Computed values

[rVV10] Sn₃SeS₅ [P3m1, #156]: energy of formation = -0.46 eV per atom
[DD-RSH-CAM] InGa₂P₃ [I4̄m2, #119], +2.4% biaxial (001) strain at constant perpendicular cell length: calculated smallest direct gap = 1.625 eV
[r2SCAN] Mg₂Sc₂Co [I4/mmm, #139]: volume = 20.3 Å³ per atom
[optB88-vdW] Yb₆NbO₁₂ [R3̄, #148], keeping the Y₆NbO₁₂ lattice: density of states within about 0.4 eV of the Fermi level = 0.632 states/eV per atom